First-principles data

We ran r²SCAN+U ΔSCF, scaled to measurement on KBa2Br5 (P2_1/c, no. 14) and found that its estimated E_abs (Eu²⁺, lowest 4f→5d) is 3.09 eV.